Calculated properties

formula & case & functional & remark & result \\
\hline
reaction [As(C$_{2}$H$_{4}$NO$_{2}$)(OH)$_{5}$]⁻(aq) + C$_{2}$H$_{5}$NO$_{2}$(aq) ⇌ [AsO(C$_{2}$H$_{4}$NO$_{2}$)$_{2}$(OH)$_{2}$]⁻(aq) + 2 H$_{2}$O & ligand, in any protonation state: glycinate & ωB97M-V/SMD//B3LYP-D4 with 12 explicit outer waters plus a DLPNO-CCSD(T) correction found without them & not checked against measurements, and ωB97M-V/SMD's mean absolute error on binding constants is 2.5 log units & log K at 25 °C -3.3 \\
reaction [Ge(OH)$_{5}$]⁻ + C$_{6}$H$_{6}$O ⇌ [Ge(C$_{6}$H$_{5}$O)(OH)$_{4}$]⁻ + H$_{2}$O in aqueous solution & ligand, in any protonation state: phenolate & ωB97M-V/C-PCM//B3LYP-D4 with no outer waters & not checked against measurements, and ωB97M-V/SMD's mean absolute error on binding constants is 9.3 log units & log K at 25 °C 0.8 \\
reaction of [MoO(OH)$_{3}$(H$_{2}$O)] with C$_{4}$H$_{6}$O$_{6}$ in water to give [MoO(C$_{4}$H$_{4}$O$_{6}$)(OH)(H$_{2}$O)$_{2}$] and H$_{2}$O & ligand, in any protonation state: L-tartrate & ωB97M-V/SMD//B3LYP-D4 with 12 explicit outer waters & not checked against measurements, and ωB97M-V/SMD's mean absolute error on binding constants is 2.5 log units & log K at 25 °C 5.1; standard Gibbs free energy of reaction at 25 °C -29.2 kJ/mol \\
the aqueous equilibrium [Hf(H3SiO4)(OH)(H2O)5]²⁺ + H4SiO4 ⇌ [Hf(H3SiO4)2(H2O)6]²⁺ & ligand, in any protonation state: silicate & ωB97M-V/SMD//B3LYP-D4 with no outer waters & not checked against measurements, and ωB97M-V/SMD's mean absolute error on binding constants is 9.3 log units & log K at 25 °C 1.1; standard Gibbs free energy of reaction at 25 °C -6.4 kJ/mol \\
reaction [Hf(OH)$_{4}$(H$_{2}$O)$_{2}$] + C$_{3}$H$_{7}$NO$_{3}$ ⇌ [Hf(C$_{3}$H$_{6}$NO$_{3}$)(OH)$_{3}$(H$_{2}$O)] + 2 H$_{2}$O in aqueous solution & ligand, in any protonation state: L-serinate & r2SCAN-D4/SMD//B3LYP-D4 with no outer waters & not checked against measurements, and ωB97M-V/SMD's mean absolute error on binding constants is 9.3 log units & log K at 25 °C 3.4 \\
the aqueous equilibrium [Hf(OH)4(H2O)2] + C6H13NO4 ⇌ [Hf(C6H10NO4)(OH)(H2O)2] + 3 H2O & ligand, in any protonation state: bicinate & PBE0-D3(BJ)/SMD//B3LYP-D4 with 12 explicit outer waters & not checked against measurements, and ωB97M-V/SMD's mean absolute error on binding constants is 2.5 log units & log K at 25 °C 8.4 \\
reaction of [WO$_{2}$(OH)$_{2}$(H$_{2}$O)$_{2}$] with C$_{2}$H$_{4}$O$_{2}$ in water to give [WO$_{2}$(C$_{2}$H$_{3}$O$_{2}$)(OH)(H$_{2}$O)$_{2}$] and H$_{2}$O & ligand, in any protonation state: acetate & LC-ωPBE-D3(BJ)/SMD//B3LYP-D4 with no outer waters & not checked against measurements, and ωB97M-V/SMD's mean absolute error on binding constants is 9.3 log units & log K at 25 °C -0.6 \\
the aqueous equilibrium [Zr(OH)2(H2O)6]²⁺ + C3H4O4 ⇌ [Zr(C3H3O4)(OH)(H2O)4]²⁺ + 3 H2O & ligand, in any protonation state: malonate & LC-ωPBE-D3(BJ)/SMD//B3LYP-D4 with no outer waters & not checked against measurements, and ωB97M-V/SMD's mean absolute error on binding constants is 9.3 log units & log K at 25 °C 7.3 \\
reaction [Ge(OH)$_{5}$]⁻ + C$_{9}$H$_{7}$NO ⇌ [Ge(C$_{9}$H$_{6}$NO)(OH)$_{4}$]⁻ + H$_{2}$O in aqueous solution & ligand, in any protonation state: 8-hydroxyquinolinate & LC-ωPBE-D3(BJ)/SMD//B3LYP-D4 with no outer waters & not checked against measurements, and ωB97M-V/SMD's mean absolute error on binding constants is 9.3 log units & log K at 25 °C 2.9 \\